Computed values

Formula, System, Method, Remark, Result
Pd 4-mer on Si(111) with a complete CH3 termination of one CH3 on every top Si atom, "lowest total energy among the structures sampled, no cluster-surface reaction", r²SCAN+rVV10, this method missed its lab check; an atom lies within the surface; the lowest form lies wholly beneath the top layer; this method wrongly makes the bulk metal magnetic; the flat form isn't level, formation energy per atom relative to the bulk metal 0.58 eV
a 2-atom Zn cluster on bare C54-TiSi2(001), "lowest form found, including any reaction with the surface", r²SCAN+rVV10, "this method missed its lab check; it reacts with the surface, and a lower structure may well be missing; the thin slab distorts; the surface is metastable, as it has a lower form", formation energy per atom relative to the bulk metal 0.10 eV; energy released per atom on forming the adsorbed cluster from free gas-phase atoms (positive if exothermic) 1.59 eV